Calculated properties

compound	symmetry	case	theory	remark	result
ReGe2	C2/m	r2SCAN structure, axes b < c < a	r2SCAN + SOC + Boltzmann transport with a constant mean free path	the same calculation in r2SCAN missed its lab check; a component's sign depends on the scattering that is assumed; so anisotropic that a polycrystal's value can lie far from the mean	low-field ordinary Hall constant at 295 K, averaged over field directions (positive if hole-like) 1.12 ×10⁻¹⁰ m³/C
amorphous Al2O3 on amorphous SiO2	-	O atom (bonded to 1 Si at 1.59 Å and 1 Al at 1.78 Å with an angle of 132°; 2.7 Å from the defect's centre; 1.3 Å into the amorphous SiO2 from the interface) at an O vacancy (charge 0; 1.2 Å into the amorphous Al2O3 from the interface) in a stack	HSE06 ΔSCF	atoms' shifts narrowly missed their lab check; one small model of the interface	O 1s core-level shift relative to the same atom in the defect-free structure -0.36 eV
gas-phase dissociative ionization e⁻ + AlMe2(NH2) → AlMe(NH2)⁺ + CH3 + 2 e⁻	-	-	r2SCAN-D4//ωB97X-D3(BJ)	not checked against measurements	thermodynamic energy threshold E$_{thr}$ at 0 K 9.82 eV
gas-phase reaction Hf(MeCp)2(CH3)2 + Si(NH2)4 → Hf(MeCp)2(CH3)(NH2) + Si(CH3)(NH2)3	-	second reactant: a molecular model of an amino group; surface modeled: silicon nitride	r2SCAN-D4//ωB97X-D3(BJ)	not checked against measurements	heat of reaction ΔH at 298 K -35.6 kJ/mol
a-GaZnO (Ga:Zn = 5:1)	-	Ga atom (neighbours O at 1.82, 1.87, 1.92 and 1.98 Å; nearest metal Ga at 2.84 Å; 1.67 Å from the defect) at an O vacancy (charge +1; the missing O was bonded to 3 Ga; nearest metals Ga at 1.7 Å, Ga at 1.7 Å, Ga at 1.9 Å, Ga at 3.2 Å and Zn at 3.3 Å)	LAK on r2SCAN geometries	not checked against measurements; a learned potential made the glass; the isotropic part lacks core polarization; this form is never the stable one in HSE06	isotropic hyperfine parameter for ⁶⁹Ga 564 MHz; smallest-magnitude principal component of the ⁶⁹Ga HFC tensor 535 MHz; intermediate-magnitude ⁶⁹Ga A-tensor principal component 536 MHz; ⁶⁹Ga hyperfine tensor eigenvalue of greatest magnitude 621 MHz
pristine Cu(111)	-	reaction Hf(NEtMe)4 → C12H31HfN4* + H* (by C-H scission; Hf(NEtMe)4 = tetrakis(ethylmethylamido)hafnium) at a full inhibitor layer of 3-hexyne (bound by hexyne → C6H9* + ½ H2; 2.7 per nm²), less one molecule per cell,, 1.48 nm² cell, gas at 10 Pa	transition-state theory on optB88-vdW//r2SCAN+rVV10	not checked against measurements; a product has no bond to the surface, and might desorb; assumes that the H is carried off; the inhibitors move aside, over an unknown barrier; with estimated vibrations	log10 of the site-normalized net reaction rate in s⁻¹ at 150 °C, with competing channels neglected -3.7; log10 of the site-normalized net reaction rate in s⁻¹ at 250 °C, with competing channels neglected -3.8; log10 of the site-normalized net reaction rate in s⁻¹ at 350 °C, with competing channels neglected -3.9
gaseous InMePh	-	name: methyl(phenyl)indium	ωB97M-V//ωB97X-D3(BJ)	-	In(5p) character of the attached electron's orbital at the anion's equilibrium geometry 36 %; In(5s) character of the attached electron's orbital at the anion's equilibrium geometry 33 %; C(2p) character of the attached electron's orbital at the anion's equilibrium geometry 18 %; C(2s) character of the attached electron's orbital at the anion's equilibrium geometry 5 %; weight of the relaxed anion's excess-electron orbital outside the span of the occupied free-atom shells 5 %; RMS radius of the excess-electron orbital in the relaxed anion 2.2 Å
NiSi	Pnma	H interstitial	r2SCAN + defect scattering theory	not checked against measurements	isotropic average of the dilute-limit defect resistivity per at.% 0.752 μΩ cm per at.%; dρ_0,a/dc (c → 0) 0.630 μΩ cm per at.%; residual resistivity increase per at.% of defects along [010], dilute limit 0.794 μΩ cm per at.%; dilute-limit defect resistivity per at.% for current along c 0.830 μΩ cm per at.%